{"compound": "Ir–hfac bond cleavage on Ir(211) (Ir(hfac)(CO)* → Ir(CO)* + hfac*)", "system": "hfac: hexafluoroacetylacetonate", "method": "optB88-vdW//rev-vdW-DF2", "remark": "the same calculation in rev-vdW-DF2 missed its lab check; no saddle was found on the path", "top of the proposed energy profile, referenced to the adsorbed reactant [eV]": 0.17}
{"compound": "Mo(CO)2(NO)* → Mo(CO)2* + NO* on Mo(110)", "method": "optB88-vdW//rev-vdW-DF2", "remark": "the same calculation in rev-vdW-DF2 missed its lab check; the barrier may be far too high, as the path may not begin at the reactant's lowest pose; no saddle, as the path falls straight to the products", "top of the proposed energy profile, referenced to the adsorbed reactant [eV]": 0.47}
{"compound": "surface reaction O2(ad) → 2 O(ad) on Ru(0001) with coadsorbed acetylacetonate (acac) at 1.9 nm⁻²", "system": "1.59 nm² cell, acac: acetylacetonate", "method": "optB88-vdW//rev-vdW-DF2", "remark": "the same calculation in rev-vdW-DF2 missed its lab check on clean surfaces' barriers; an adsorbed state may be short-lived; no saddle, as the path falls straight to the products", "top of the proposed energy profile, referenced to the adsorbed reactant [eV]": 0.14}
{"compound": "reaction CuCl* → Cu* + Cl* on Al-terminated θ-CuAl2(001) precovered with 3.4 CH3CH(CH2)CH3 per nm²", "system": "1.46 nm² cell", "method": "RPBE//rev-vdW-DF2", "remark": "the surface itself rearranges; the layer rearranges into a higher form than its reference, and a lower one may exist; no saddle, as the path falls straight to the products", "top of the proposed energy profile, referenced to the adsorbed reactant [eV]": 0.04, "ΔE from the separately adsorbed products to the top of the proposed path [eV]": 0.84, "top of the proposed energy profile, with the gas-phase reactant as the zero of energy [eV]": -2.16}